DFT results

* BaP3Pt2 in P21/c, #14: r²SCAN highest LO frequency of the IR-active modes 482 cm^-1
* CaNiO6SrW in Pc, #7: r²SCAN+U and HSE06 highest LO frequency of the IR-active modes 837 cm^-1
* BaF6Mn2 in P-31m, #162: r²SCAN+U and HSE06 highest LO frequency of the IR-active modes 451 cm^-1
* C4H4MnN8O2 in P21/c: r²SCAN+rVV10 and HSE06 highest LO frequency of the IR-active modes 3245 cm^-1
* F11LaZr2 in Ibam, #72: r²SCAN highest LO frequency of the IR-active modes 643 cm^-1
* Pr4S12Si3 in R3c, #161: r²SCAN highest LO frequency of the IR-active modes 568 cm^-1
* LaMoN3 in R3c, #161: r²SCAN highest LO frequency of the IR-active modes 824 cm^-1
* GeO in Pca21, #29: r²SCAN and r²SCAN+rVV10 highest LO frequency of the IR-active modes 657 cm^-1